Computed values

TaTi₂Zr [Fm-3m, No. 225]
functional: optB88-vdW
ΔE_f: 0.11 eV/atom

Ti3RuZnCd [I4/mmm]
functional: AM05
remark: doubtful: it includes the strain energy of another functional's geometry
ΔE_f: -0.26 eV/atom

fergusonite LaNbO₄ [C2/c, No. 15]
functional: r2SCAN meta-GGA
remark: doubtful: it includes the strain energy of another functional's geometry
ΔE_f: -3.49 eV/atom

Pd₃Ta₂Zn₆Zr [Imm2, No. 44]
functional: DFT (PBEsol)
ΔE_f: -0.26 eV/atom